[r2SCAN+rVV10 with HSE06 band edges + a hydrogenic model with r2SCAN's band mass] InSb, Zn at an interstitial site (Zn_i), growth conditions chosen to minimise the dopant's formation energy, Zn chemical potential 0 eV referenced to the element (remark: an unsure finite-size correction; a lower state may be missing; not checked against measurements): formation energy at the VBM for charge state +1 = 1.23 eV, formation energy at the VBM for charge state 0 = 1.58 eV
[r2SCAN+rVV10] Cl-substituted 2H-WS2 (P63/mmc, 2.08% of S replaced, N_Cl = 7.7×10²⁰ cm⁻³), periodically doped layered bulk, dopants neutral, r2SCAN+rVV10 cell kept as before doping (remark: not checked against measurements; rough, as the carriers share unlike valleys): average linear lattice expansion if the cell were free to relax = -0.053 %, strain along the c axis if the cell were allowed to relax = -0.076 %, basal-plane strain upon cell relaxation = -0.042 %, solute lattice expansion coefficient (linear strain per solute number density) = -0.70 Å3, calculated lattice-strain component of ΔEg upon doping = -0.003 eV
[transition-state theory on optB88-vdW//r2SCAN+rVV10] clean TiN(100) surface, reaction Mo(cht)(CO)3 → C10H7MoO3* + H* (by C-H scission, on the surface's metal atoms; Mo(cht)(CO)3 = tricarbonyl(cycloheptatriene)molybdenum) at a full inhibitor layer of acetic acid (bound by AcOH → C2H3O2* + ½ H2; 5.6 per nm²), less one molecule per cell,, supercell area 1.78 nm², p_gas = 10 Pa (remark: not checked against measurements; assumes that the H is carried off; with estimated vibrations): log10 of the site-normalized net reaction rate in s⁻¹ at 150 °C, with competing channels neglected = -16.7, log10 of the site-normalized net reaction rate in s⁻¹ at 250 °C, with competing channels neglected = -14.1, log10 of the site-normalized net reaction rate in s⁻¹ at 350 °C, with competing channels neglected = -12.4
[PBEsol ΔSCF on r2SCAN+rVV10 geometries] (0001) face of ruthenium with 25% of its hcp hollows filled by oxygen in a 2×2 superstructure, N atom (in C2H6N; bonded to 2 C, and to 2 Ru of the surface) of the adsorbed product of the step Ti(NMe2)4 → Ti(NMe2)3* + NMe2*, 0.99 nm⁻² coverage (remark: its lab check passed, but had no case like this; the product may have lower forms): N 1s core-electron binding energy (CEBE) from EF on a scale anchored to one measured line = 398.87 eV
[r²SCAN] low-density amorphous InGaZnO4 (4.75 g/cm³), Zn atom (bonded to 4 O; 2.76 Å from the defect) at interstitial H (charge +1; as a hydroxyl; nearest metals Zn at 2.4 Å, In at 2.5 Å, Zn at 2.8 Å, Zn at 2.9 Å and Ga at 3.2 Å) (remark: such values missed their lab check; a learned potential made the glass; includes a lasting rearrangement of the glass): C_Q (e²qQ/h) of ⁶⁷Zn = 23.4 MHz, ηQ = 0.35
[r2SCAN + T-matrix and Boltzmann transport] β-Ga2O3 (C2/m), F-for-O substitution (FO), threefold-coordinated O site with two octahedral Ga neighbors, charge state +1, free-carrier scattering neglected, defect concentration 1×10²⁰ cm⁻³, directionally averaged (remark: this method missed its lab check on dopants that give free carriers; the defect's scattering is probably a little low): lattice thermal conductivity κL at 200 K = 28.9 W/m·K, lattice thermal conductivity κL at 400 K = 12.8 W/m·K, lattice thermal conductivity κL at 600 K = 8.35 W/m·K
[scalar-relativistic LDA] free pair of neutral carbon and barium atoms, for the lowest-energy unrestricted determinant found (remark: unlike r2SCAN's): net number of unpaired electrons at 0.15 Å = 0.00, net number of unpaired electrons at 0.2 Å = 0.00
[LDA on r2SCAN+rVV10 geometries] free-standing Hf0.5Zr0.5O2 slab (parent phase: polar orthorhombic Pca21, orientation: (110), cation layers: 8), polar axis along c, alternating Hf and Zr planes, 1 H2O adsorbed per 37 Å² surface cell on each side (remark: the same calculation in r2SCAN+rVV10 missed its lab check): surface energy σ (mean of both faces, relative to the crystal and free H2O at 0 K) = 0.8 J/m², total-energy change on adsorption per H2O added to the pristine slab (negative if stabilizing) = -2.270 eV
[PBEsol] a single Ir adatom at an A step (with a square microfacet), with Cu in every second site of its edge, of Ir(111) (remark: the same calculation in r2SCAN+rVV10 missed its lab check on barriers; the added element's arrangement is assumed): hop barrier on the terrace at the top of the step = 0.594 eV, edge-diffusion activation barrier at the lower step edge (hop mechanism) = 1.456 eV, activation energy for hopping down over the step edge, starting at the upper edge = 1.252 eV, Ehrlich-Schwoebel (ES) barrier, hopping mechanism, as descent saddle minus terrace saddle = 0.540 eV, activation energy for step descent via the exchange mechanism, starting at the upper edge = 0.371 eV, Ehrlich–Schwöbel barrier via atomic exchange (saddle-point energy at the step minus that on the terrace) = -0.341 eV
[r2SCAN+rVV10 + harmonic transition-state theory on rescaled rev-vdW-DF2 geometries and vibrations] O penetration into NiSi(111) (Ni/Si termination), axes b < a < c, the most weakly bound atom of an adsorbed layer of 5.2 O atoms/nm² (4 per cell), with the others left on the surface, from its most stable site up to 2.15 Å deep to that 2.15 to 4.3 Å deep (remark: not checked against measurements; the layer reconstructs the surface, and other reconstructions may be lower; a lower route may have been missed): log10 of the rate coefficient in 1/s at 200 °C = -8.3, log10 of the rate coefficient in 1/s at 300 °C = -4.5, log10 of the rate coefficient in 1/s at 400 °C = -1.9
[r2SCAN on r2SCAN+rVV10 geometries] O(2×1)/Mo(110) with threefold-hollow adsorption at θ_O = 0.5, surface Mo atom (bonded to H, O and 10 Mo; 1.2 Å below the adsorbate-free surface's top heavy atom) beside reacted CF3COOH (split into C2F3O2 (on Mo) and H (on Mo)), 0.89 nm⁻² coverage (remark: other products may be lower): ground-state Bader charge of Mo = 0.49 e, Q_Bader of Mo (final state, incl. core-hole charge) = 0.04 e
[CCSD(T)//ωB97X-D3(BJ)] the gas-phase dissociative ionization e⁻ + ZnEt(SH) → Zn(SH) + C2H5⁺ + 2 e⁻ (remark: not checked against measurements): thermodynamic threshold (T = 0 K) = 11.10 eV
[harmonic transition-state theory on r2SCAN+rVV10//rev-vdW-DF2] decomposition of surface-bound CHOH to surface-bound HCO and hydrogen adatom on Co(0001) (remark: the same calculation in rev-vdW-DF2 missed its lab check on barriers): log10(k1/s⁻¹), forward step, T = 200 °C = 7.4, log10(k1/s⁻¹), forward step, T = 300 °C = 8.4, log10(k1/s⁻¹), forward step, T = 400 °C = 9.2, log10(k_rev/s⁻¹) at 300 °C, per site at unit coverages = 2.2
[RPBE-D3//r2SCAN+rVV10] B2H6 adsorbed on hydroxylated wurtzite ZnO(10-10), with 3.0 terminal OH, 3.0 bridging OH and 3.0 H2O per nm², coverage 0.75 per nm², reacted: 1 of its B on 1 O, rearranged, and in the adsorbate 1 B-H bond opened, and in the surface 1 O-H bond opened and 1 O-H bond formed (remark: not checked against measurements; other products may be lower): reactive adsorption energy E_ads vs. gas-phase adsorbate (more negative = stronger binding) = -0.77 eV
[r2SCAN+rVV10] RuO2(110)/BaTiO3(001)/RuO2(110) capacitor (P4mm film, O-terminated electrodes) under short-circuit conditions, 11 cation planes thick, ending in TiO2, rutile RuO2 strained to fit the film, abrupt single-domain model (remark: not checked against measurements): electrode ε2 (lower principal value, matched to film, tensile +) = -0.9 %, first principal strain ε1 of the electrode lattice-matched to the film (tension positive) = 0.7 %
[rev-vdW-DF2//r2SCAN+rVV10] fluorinated bixbyite Y2O3(111), F areal density 3.1 × 10¹⁴ cm⁻², reaction Y(acac)* + F* + Sn(acac)2(g) → Y(acac)2* + SnF(acac)(g) at a top Y atom (originally bonded to 3 O and 3 F), cell area 1.94 nm² (remark: not checked against measurements; a state may be metastable): ΔE of ligand uptake = 0.05 eV
[r2SCAN on r2SCAN+rVV10 geometries] substrate-free HfO2 film 5 cation layers thick, cut parallel to the (111) plane of the monoclinic P21/c crystal, H2O coverage of 3 per 49 Å² on each side (remark: not checked against measurements): relative energy (references: bulk monoclinic P21/c and free H2O, 0 K) = 11.6 meV per cation
[ωB97X-D3(BJ)] gaseous Ru(OMe)3⁻, triplet, anion of: trimethoxoruthenium (remark: a ground state's spin is unsure): smallest ruthenium–oxygen internuclear separation (central atom to ligand) = 1.937 angstrom, maximum centre-to-ligand Ru–O distance = 1.963 angstrom, smallest O–Ru–O bond angle = 99 degrees, ∠(O–Ru–O)_max = 161 degrees
[ωB97M-V//ωB97X-D3(BJ)] the gas-phase dissociative ionization e⁻ + MoOF3 → MoF3⁺ + O + 2 e⁻ (remark: not checked against measurements): thermodynamic threshold (T = 0 K) = 15.34 eV
[r2SCAN+rVV10] HNEt2 adsorbed on bare Ge(100), with buckled dimers (p(2×2)), coverage 0.78 per nm², intact: net atoms-in-molecules (Bader) charge on the adsorbate = 0.12 e, E_vac(after adsorption) − E_vac(before adsorption) = -0.97 eV
[PBEsol] tetragonal Sn3Sr5 (I4/mcm), after r2SCAN structural relaxation (remark: the structure isn't fully relaxed): average Fermi velocity = 1.87 ×10⁵ m/s
[r2SCAN+rVV10] amorphous SiO2 with 4.1 Si-CH3 groups/nm², surface Si atom (bonded to 3 O, and to Cl of the adsorbate; 1.3 Å below the adsorbate-free surface's top heavy atom) beside reacted SiCl4 (split into Cl3Si (on O) and Cl (on Si)), 0.69 nm⁻² coverage (remark: one small patch, and a learned potential made the glass; other products may be lower): smallest bond length d(Si–O) = 1.59 angstrom, longest Si–O bond = 1.60 angstrom, distance from surface Si to the bonded Cl atom of the adsorbate = 2.03 angstrom
[r²SCAN] coincidence interface of Ru(0001) with bcc Ta(110), coincidence lattice with 6:5 surface cells, θ = 19.5°, ε(Ta) = 0.2%, -1.8% (remark: this method missed its lab check; an idealized interface): Wad = 5.22 J/m²
[r2SCAN+rVV10] Sr-doped polar orthorhombic ZrO2 (Pca2₁) with Sr on 6.25% of cation sites, compensating vacancies on 3.12% of O sites, and the dopants filling adjacent cation planes normal to b in turn, stress-free Zr30Sr2O62 cell, monodomain, 1 = long axis, 3 = polarization direction with fluorite as the nonpolar reference: piezoelectric tensor component e33 at fixed internal coordinates = 0.55 C/m², e33 (internal-strain contribution) = -1.73 C/m², frozen-ion elastic constant C33 = 405 GPa
[r2SCAN+rVV10] a 5-atom Cu cluster on W(110), lowest flat-lying form: minimum intra-cluster Cu-Cu bond length = 2.51 angstrom, shortest adsorbate–W(surface) distance = 2.44 angstrom, cluster net charge from Bader analysis = -1.04 e, cluster-projected net spin moment, Hirshfeld scheme = 0.0 μB, E_adh (vs. isolated cluster at its as-adsorbed geometry, positive if bound) = 12.89 eV
[r2SCAN ΔSCF] AlN, Ge-for-N substitution (GeN), charge -1, atom: Al with 3 N at 1.89 to 1.90 Å and 1 Ge at 2.20 Å, 2.2 Å from the defect (remark: such values missed their lab check, which had only other elements): Al 2p core-level shift (CLS) referenced to the ideal bulk crystal = -1.46 eV, initial-state contribution to the Al 2p core-level shift relative to the perfect crystal = -1.07 eV, screening contribution to the Al 2p binding-energy shift with respect to the pristine crystal = -0.39 eV
[PBE0-D3(BJ)/SMD//B3LYP-D4] splitting of the Si–Cl bond in SiH(SiH3)2–Cl (a cluster mimicking Si after halogen-based etching) on reaction with HF under aqueous conditions, 3 extra explicit H2O, [etchant] = 1 M, associative pathway (remark: this method missed its lab check): Gibbs energy of activation at 25 °C taken as the largest increase from the reactants or any preceding minimum = 37.0 kJ mol⁻¹, log₁₀(k_TST/s⁻¹) per bond (25 °C, [etchant] = 1 M) = 6.3
[HSE06 ΔSCF on r2SCAN+rVV10 geometries] amorphous Al2O3 surface with OH at an areal density of 7.2 nm⁻², In atom (bonded to 3 Cl, and to 3 O of the surface) of intact adsorbed InCl3, 0.90 nm⁻² coverage (remark: its lab check passed, but had no case like this; one small patch, and a learned potential made the glass; the surface is metastable, as it has a lower form; its calibration, in a metal, may not carry over; a bond of the surface opens): In 3d5/2 binding energy (referenced to the vacuum level of the adsorbate-free surface, calibrated to one measured line) = 450.50 eV
[HSE06 on r2SCAN geometries] amorphous Ga-Zn-O with Ga:Zn = 1:1, O atom (bonded to 2 Ga and 1 Zn; 3.66 Å from the defect) at interstitial H (charge -1; as H on metal; nearest metals Ga at 1.6 Å, Zn at 2.4 Å, Ga at 3.0 Å, Ga at 3.2 Å and Zn at 3.3 Å) (remark: such values missed their lab check; a learned potential made the glass; usually not the lowest form at this charge): oxygen-17 quadrupolar coupling C_Q = 6.10 MHz
[r2SCAN ΔSCF on HSE06 geometries] relaxed-Si0.5Ge0.5(001)/SiO2 heterostructure, O atom (bonded to 2 Si at 1.62 to 1.68 Å with an angle of 117°; 3.1 Å from the defect's centre; 0.4 Å into the amorphous SiO2 from the interface) at a Ge dangling bond (backed by two Si and one Ge) (charge 0; spin moment 1 μB; 1.4 Å into the Si0.5Ge0.5 from the interface) in a stack (remark: atoms' shifts narrowly missed their lab check; one small model of the interface; the alloy is an ordered stand-in; the mean of any spin-split line): O 1s core-electron binding energy shift (ΔCEBE), zeroed at the interior average of the amorphous SiO2 film without the defect = -1.38 eV
[HSE06 on r2SCAN geometries] amorphous multicomponent oxide with In, Ga and Zn cations in a mole ratio of 5:1:6, Zn atom (bonded to 3 O and 2 H; to 4 O without the defect; 1.83 Å from the defect) at an O vacancy holding two H (charge 0; as two H on metals; the missing O was bonded to 1 In and 3 Zn; nearest metals Zn at 1.9 Å, Zn at 1.9 Å, In at 2.1 Å, Zn at 2.2 Å and In at 3.6 Å) (remark: such values missed their lab check; a learned potential made the glass): C_Q (e²qQ/h) of ⁶⁷Zn = 25.5 MHz
[RPBE//r2SCAN+rVV10] hydrogen-passivated silicon (001) surface with 2×1 periodicity, reaction Sn (second layer) + Si (top layer) → Sn (top layer) + Si (second layer) (direct exchange between the top two layers; the two bonded atoms swap places directly, with no adatom or vacancy to help), surface supercell of 2.36 nm² (remark: not checked against measurements): reaction energy (ΔE_rxn) = -0.01 eV